We ran DFT-r2SCAN on Sc2SbTe (P63/mmc) and found that its ρ(300 K) is 34 micro-ohm cm.

We ran DFT-PBEsol on YSnSi (Cmcm) and found that its ρ(300 K) is 16 micro-ohm cm.

We ran DFT-PBEsol on WNiPt (Imm2) and found that its ρ(300 K) is 17 micro-ohm cm.

When ThB6 (Pm-3m) is calculated with DFT-r2SCAN, the ρ(300 K) is 7 micro-ohm cm.

When Ti3ZnB4 (Pmmm) is calculated with DFT-PBEsol, the ρ(300 K) is 16 micro-ohm cm.

We ran DFT-r2SCAN on cubic Laves phase LaAl2 (Fd-3m) and found that its ρ(300 K) is 50 micro-ohm cm.

When MoSi2-type Ti2Pd (I4/mmm) is calculated with DFT-PBEsol, the ρ(300 K) is 15 micro-ohm cm.

When Zr3HgN (Pm-3m) is calculated with DFT-PBEsol, the ρ(300 K) is 62 micro-ohm cm.

When SrMg2Al2 (I4/mmm) is calculated with DFT-r2SCAN, the ρ(300 K) is 15 micro-ohm cm.

When ZrGeSi (Cmcm) is calculated with DFT-r2SCAN, the ρ(300 K) is 20 micro-ohm cm.

When Ca2Pt2Hg (Immm) is calculated with DFT-r2SCAN, the ρ(300 K) is 13 micro-ohm cm.

We ran DFT-PBEsol on beta′-AgZn (Pm-3m) and found that its ρ(300 K) is 5 micro-ohm cm. Measurements on AgZn (phase not stated) find a resistivity of 6.2 μΩ cm (298 K).

When Th2SiAs (P4/mmm) is calculated with DFT-r2SCAN, the ρ(300 K) is 21 micro-ohm cm.

When Lu2AlSi2 (Immm) is calculated with DFT-PBEsol, the ρ(300 K) is 21 micro-ohm cm.

When Ni2CuAgSn4 (P-3m1) is calculated with DFT-PBEsol, the ρ(300 K) is 8 micro-ohm cm.

When ScGaAl2 (P4/mmm) is calculated with DFT-r2SCAN, the ρ(300 K) is 8 micro-ohm cm.

We ran DFT-r2SCAN on RbReO3 (Pm-3m) and found that its ρ(300 K) is 7 micro-ohm cm.

When BaIn4 (I4/mmm) is calculated with DFT-r2SCAN, the ρ(300 K) is 28 micro-ohm cm.

We ran DFT-r2SCAN on HfMoP (P-62m) and found that its ρ(300 K) is 44 micro-ohm cm.

We ran DFT-PBEsol on RbAuZn (P4/nmm) and found that its ρ(300 K) is 21 micro-ohm cm.

We ran DFT-r2SCAN on RhIrP (F-43m) and found that its ρ(300 K) is 4 micro-ohm cm.

We ran DFT-r2SCAN on NaGa4 (I4/mmm) and found that its ρ(300 K) is 14 micro-ohm cm.

When Ca2YAs2 (R-3m) is calculated with DFT-r2SCAN, the ρ(300 K) is 52 micro-ohm cm.

When Th3Al2Si3H (P-62m) is calculated with DFT-r2SCAN, the ρ(300 K) is 42 micro-ohm cm.